PBE run on PdPt2 (P-3m1) finished: electronic DOS in a window of about ±0.2 eV centered on the Fermi energy = 1.778 states/eV per atom, average vF = 3.573 10⁵ m/s